Computed values

- NiSbS (P213), (001) surface, 5.9 Å film: DFT-r2SCAN mean nearest-neighbor separation 2.340 Å, distance between the top and bottom atomic planes of the slab 4.482 Å, minimum nearest-neighbour distance 2.217 Å
- Br2Cl2Mo (C2/m): vdW-DF total magnetic moment per atom 0.19 μB/atom
- TaNbVW (F-43m), (110) surface, 4.5 Å film: DFT-PBEsol γ_surf 2.79 J/m2
- ordered AgTe0.5S1.5 (Cc): DFT-HSE06 calculated minimum direct energy gap 2.466 eV